1. β-Si3N4, defect pair of a H interstitial and an Al atom occupying a Si lattice site, charge 0, atom: N with 2 Si at 1.69 Å and 1 Al at 1.80 Å, 1.8 Å from the defect: PBEsol ΔSCF on r²SCAN geometries (remark: such values missed their lab check) N 1s BE shift referenced to the same crystallographic site in the pristine host -0.77 eV, ΔEB(N 1s) relative to the perfect-crystal N site average -0.67 eV
2. dried amorphous SiO2 substrate with exposed, strained silicon sites and 1.4 × 10¹⁴ free OH groups per cm², N atom (bonded to 2 H and C, and to Si of the surface) of intact adsorbed BuNH2, coverage 0.69 per nm²: HSE06 ΔSCF on r²SCAN+rVV10 geometries (remark: not checked against measurements; one small patch, and a learned potential made the glass; the surface is metastable, as it has a lower form) core-level N 1s binding-energy shift (relative to N bonded to 2 H and C in gaseous BuNH2) 2.75 eV